DFT results

r²SCAN+U run on Na2MnO2 (space group C2/c, monoclinic) finished: gap slope with pressure = 31.8 meV/GPa, calculated gap slope with log volume = -2.03 eV, calculated least direct gap slope with log volume = -1.77 eV, log moment slope with log volume = 0.07, hydrostatic bulk modulus = 63.8 GPa